Computed values

1. trigonal ordered Sn0.25Si0.75 (space group P3m1), uniaxial strain ε = -3% along [0001]: GGA-PBEsol ΔE vs. the undeformed cell 10.69 meV per atom, applied uniaxial stress (σ > 0 for tension) -4.930 GPa
2. cubic AlN (space group F-43m), +4.5% uniaxial deformation along [001], cell otherwise fixed: PET-MAD-S 1.6 (machine-learned potential) ΔE vs. the undeformed cell 19.37 meV per atom, applied uniaxial stress (σ > 0 for tension) 13.00 GPa
3. cubic In2CaO4 (space group Fd-3m), -3.6% (001) biaxial strain: GGA-PBEsol ΔE vs. the undeformed cell 13.55 meV per atom, avg. in-plane stress (+ = tension) -4.367 GPa
4. cubic Ag4PdCa (space group F-43m), -1% (111) biaxial strain: SevenNet-l3i5 (machine-learned potential) ΔE vs. the undeformed cell 1.500 meV per atom, avg. in-plane stress (+ = tension) -1.244 GPa
5. tetragonal HfCu2MgTe4 (space group I-42m), -3% (001) biaxial strain: PET-OMAD-S (machine-learned potential) ΔE vs. the undeformed cell 7.213 meV per atom, avg. in-plane stress (+ = tension) -1.338 GPa
6. Ag2PbO2 (space group C2/c), +2.4% biaxial strain in the (010) plane, other dimensions held: r²SCAN ΔE vs. the undeformed cell 8.728 meV per atom, avg. in-plane stress (+ = tension) 3.125 GPa
7. 2H-InAs, -4.5% (0001) biaxial strain: r²SCAN ΔE vs. the undeformed cell 49.08 meV per atom, avg. in-plane stress (+ = tension) -6.464 GPa
8. RaAlInTe4 (space group I222), +2.4% uniaxial strain along [100], other dimensions held: r²SCAN ΔE vs. the undeformed cell 3.734 meV per atom, applied uniaxial stress (σ > 0 for tension) 1.257 GPa
9. rhombohedral Zn3Al (space group R-3m), -3% (0001) biaxial strain: r²SCAN-L (remark: doubtful: the k-mesh, or the interpolation on it, may be too coarse) ΔE vs. the undeformed cell 2.303 meV per atom, avg. in-plane stress (+ = tension) -0.243 GPa
10. orthorhombic ordered ZnS0.25Se0.5Te0.25 (space group Pmm2), [100], [010] shear strain component = +1.2%: Stillinger-Weber (force field) ΔE vs. the undeformed cell 0.264 meV per atom, σ_shear 0.298 GPa
11. orthorhombic InHg2KSe4 (space group I222), [100], [010] shear strain component = +3%: GGA-PBEsol ΔE vs. the undeformed cell 1.131 meV per atom, σ_shear 0.402 GPa
12. monoclinic ordered PbSnSeS0.5Te0.5 (space group Cm), +2% (001) biaxial strain: GGA-PBEsol ΔE vs. the undeformed cell 5.942 meV per atom, avg. in-plane stress (+ = tension) 1.624 GPa
13. trigonal ordered Mg0.5Cd0.5S0.5Se0.5 (space group P3m1), +1% (0001) biaxial strain: PET-MAD-S 1.6+D3(BJ) (machine-learned potential) ΔE vs. the undeformed cell 1.330 meV per atom, avg. in-plane stress (+ = tension) 0.831 GPa
14. tetragonal PbMg2SiSb4 (space group I-4), under biaxial strain of +1.6% in the (001) plane, other dimensions fixed: optB88-vdW ΔE vs. the undeformed cell 4.320 meV per atom, avg. in-plane stress (+ = tension) 1.240 GPa
15. monoclinic PbGe2Te3 (space group Cm), -2% (001) biaxial strain: r²SCAN ΔE vs. the undeformed cell 19.01 meV per atom, avg. in-plane stress (+ = tension) 1.250 GPa
16. tetragonal ordered AlAs0.4Sb0.6 (space group I-4m2), +2% (001) biaxial strain: r²SCAN ΔE vs. the undeformed cell 6.328 meV per atom, avg. in-plane stress (+ = tension) 1.853 GPa
17. monoclinic CsHS (space group P2_1/m), +1% (010) biaxial strain: GGA-PBEsol ΔE vs. the undeformed cell 0.336 meV per atom, avg. in-plane stress (+ = tension) 0.188 GPa
18. orthorhombic ordered Ga0.8Al0.2P0.8Sb0.2 (space group Imm2), -2% (001) biaxial strain: GFN1-xTB (tight binding) ΔE vs. the undeformed cell 6.067 meV per atom, avg. in-plane stress (+ = tension) -2.146 GPa
19. tetragonal ordered Mg0.5Cd0.5SiAs2 (space group I-4), +2.4% uniaxial deformation along [110], cell otherwise fixed: GGA-PBEsol ΔE vs. the undeformed cell 4.486 meV per atom, applied uniaxial stress (σ > 0 for tension) 2.505 GPa
20. orthorhombic ordered Ba0.75Ca0.25Te (space group Cmmm), +1% (001) biaxial strain: GGA-PBEsol ΔE vs. the undeformed cell 1.497 meV per atom, avg. in-plane stress (+ = tension) 0.604 GPa
21. Pb2Sn2SSe3 (space group Pmm2), +1.5% uniaxial strain along [010], other dimensions held: r²SCAN ΔE vs. the undeformed cell 2.346 meV per atom, applied uniaxial stress (σ > 0 for tension) 1.734 GPa
22. Ti6HfAl (space group P-6m2), -0.5% biaxial strain in the (0001) plane: PET-OMat-S (machine-learned potential) ΔE vs. the undeformed cell 0.340 meV per atom, avg. in-plane stress (+ = tension) -0.545 GPa
23. orthorhombic Zn2HgSeTe2 (space group Imm2), +1% uniaxial deformation along [010], cell otherwise fixed: PET-MAD-S 1.6+D3(BJ) (machine-learned potential) ΔE vs. the undeformed cell 0.721 meV per atom, applied uniaxial stress (σ > 0 for tension) 0.812 GPa
24. Sr2Sb2O2S3 (space group C2/m), +2.4% biaxial strain in the (001) plane, other dimensions held: MACE-MPA-0 (machine-learned potential) ΔE vs. the undeformed cell 8.395 meV per atom, avg. in-plane stress (+ = tension) 2.353 GPa
25. monoclinic InSbS4 (space group P2/m), -1.5% uniaxial deformation along [010], cell otherwise fixed: r²SCAN+D3(BJ) ΔE vs. the undeformed cell 2.144 meV per atom, applied uniaxial stress (σ > 0 for tension) -2.033 GPa
26. 4H-ZnS (space group P63mc), +1% uniaxial strain along [11-20]: r²SCAN ΔE vs. the undeformed cell 0.588 meV per atom, applied uniaxial stress (σ > 0 for tension) 0.954 GPa
27. orthorhombic In6PSb5 (space group C222), [100], [010] shear strain component = +4.5%: GGA-PBEsol ΔE vs. the undeformed cell 5.804 meV per atom, σ_shear 1.281 GPa
28. Cs2TlVSe4 (space group I-42m), -0.75% uniaxial strain along [110]: GGA-PBEsol ΔE vs. the undeformed cell 0.007 meV per atom, applied uniaxial stress (σ > 0 for tension) -0.009 GPa
29. rhombohedral ordered IrPTe0.75S0.25 (space group R3), -3% (0001) biaxial strain: BLYP ΔE vs. the undeformed cell 27.43 meV per atom, avg. in-plane stress (+ = tension) -7.943 GPa
30. chalcopyrite GaCuTe2 (space group I-42d), uniaxial strain ε = +3% along [110]: MACE-MPA-0+D3(BJ) (machine-learned potential) ΔE vs. the undeformed cell 4.736 meV per atom, applied uniaxial stress (σ > 0 for tension) 1.847 GPa
31. cubic CdTe, [110], [001] shear strain component = +2.25%: r²SCAN ΔE vs. the undeformed cell 1.106 meV per atom, σ_shear 0.449 GPa
32. trigonal SnSiC (space group P-3m1), uniaxial strain ε = -1.5% along [1-100]: HSE ΔE vs. the undeformed cell 2.636 meV per atom, applied uniaxial stress (σ > 0 for tension) -3.189 GPa